First-principles data

Calculations on CsRbAgBi (P2_1/m) with PBEsol yield a volume of 40 Å³ per atom. With MACE-MPA-0 (machine-learned potential), we obtain for Lu2Ni3MnGe4 (P-4m2) an elastic constant C44 of 46.98 GPa, a Poisson's ratio (Hill average) of 0.338, a longitudinal speed of sound in a polycrystal of 4.170 km/s, a transverse speed of sound in a polycrystal of 2.062 km/s and an elastic Debye temperature of 273.0 K. Calculations on YPd5Se (P4/mmm) with r2SCAN yield a formation energy of -0.6 eV per atom. Calculations on Mg5In (Amm2) with PBEsol yield a calculated band gap of 0.0 eV. Calculations on PbZrS3 (Pm-3m) with r2SCAN yield a median energy of the optical transitions of 3.135 eV. Calculations on Pb2HgSnS4 (Pmm2) with WC yield a density of states within about 0.2 eV of the Fermi level of 0.131 states/eV per atom. With LDA, we obtain for Se (R-3) (at 1.5 GPa) a mean electron effective mass of 0.33 electron masses. With mBEEF, we obtain for CrFe (Pmma) (remark: doubtful) a density of states within about 0.2 eV of the Fermi level of 1.036 states/eV per atom, a mean Fermi velocity of 3.014 10⁵ m/s, a spin polarisation near the Fermi level of 5.32 % and a largest spin moment on one atom of 2.298 μB.